Sc11Ge10 (space group I4/mmm), neutral Sc vacancy, site 16n at 0 0.33 0.4, Sc-rich
functional: r²SCAN
formation energy: 2.47 eV

Ge2P2S6 (space group Pc), interstitial H, in the growth that favours it most
functional: r2SCAN+rVV10 with HSE06 band edges
formation energy with the Fermi level at midgap: 1.61 eV

AgPS3 (space group C2/m), neutral phosphorus vacancy defect, P-rich
functional: r²SCAN
E_f (unrelaxed): 5.92 eV
net magnetic moment change Δμ: 1 Bohr magnetons

Nb3Sn0.25Rh0.75 (space group Pm-3n), configurationally random alloy
functional: r²SCAN
energy of mixing: 13.0 meV per atom
ΔH_mix/[x(1 − x)]: 0.277 eV per shared site
net spin magnetic moment per atom: 0.00 μB per atom
mass density: 9.18 g/cm^3
deviation from Vegard's law, (V − V_Vegard)/V_Vegard: -0.1 %

Sr3Sc2O6 (space group I4/mmm), lithium incorporated on the strontium sublattice, 4e Wyckoff site, (x, y, z) = (0, 0, 0.18)
functional: r2SCAN with HSE06 band edges
remark: further charges may be stable
acceptor level (0/−) above E_v: 0.62 eV
acceptor level (0/−) below E_c: 3.42 eV

B1 scandium monoselenide, neutral scandium vacancy defect, Sc-rich
functional: r²SCAN
E_f (unrelaxed): 0.42 eV
net magnetic moment change Δμ: 0.0 Bohr magnetons

BiSb3Te6 (space group R-3m), antisite tellurium on the bismuth sublattice, at the chemical potential limit most favorable to the defect
functional: r2SCAN+rVV10 with HSE06 band edges
formation energy with the Fermi level at midgap: 0.63 eV

scheelite-type strontium chromate, strontium vacancy defect
functional: r2SCAN with HSE06 band edges
transition level (0/2−) above E_v: 1.36 eV
transition level (0/2−) below E_c: 2.49 eV

TeSe2 (space group R-3m), interstitial selenium, at the chemical potential limit most favorable to the defect
functional: r2SCAN+rVV10 with HSE06 band edges
defect formation energy of the +2 charge state for E_F at the valence band edge: 0.50 eV
defect formation energy of the +1 charge state for E_F at the valence band edge: 0.90 eV
defect formation energy of the 0 charge state for E_F at the valence band edge: 1.31 eV

monoclinic lanthanum vanadate (001) surface, outermost layer O, subsurface 2 O, from the bulk band edges
functional: HSE
EA: 3.38 eV

TiAl3-type Pd3In (space group I4/mmm), (101) surface, ending in half a plane of Pd over Pd and In
functional: r²SCAN
vertical relaxation of surface palladium (negative towards the centre of the slab): -0.21 Å

MgAgSb (space group I-4c2), Sb vacancy
functional: r2SCAN with HSE06 band edges
remark: further charges may be stable
donor level (+/0) above E_v: 0.29 eV
donor level (+/0) below E_c: 0.00 eV